Simulation summary

PdPt3SiSn3Ti4 (No. 160) by PBE0 (remark: doubtful: it includes the strain energy of another functional's geometry) -> mixing enthalpy with respect to P-43m Ti4PdPt3Sn4 and P-43m Ti4PdPt3Si4 17.17 meV/atom
PdPt3Si2Sn2Ti4 (No. 35) by AM05 (remark: doubtful: it includes the strain energy of another functional's geometry) -> mixing enthalpy with respect to P-43m Ti4PdPt3Sn4 and P-43m Ti4PdPt3Si4 23.57 meV/atom